DFT results

| compound | system | method | bond length H-B (at the defect) [Å] |
|---|---|---|---|
| wurtzite BeO | H–B complex (Hᵢ–B_Be), charge state 0, Cs symmetry | HSE06 at r2SCAN's lattice | 1.146 |